diffusion of the pair of substitutional Ti and a vacancy on Al sites along the Σ3 (111)[1-10] symmetric tilt grain boundary in CsCl-type RhAl
functional: PBEsol
remark: not checked against measurements
segregation energy referenced to the identical defect in bulk RhAl (negative values favor segregation): -1.23 eV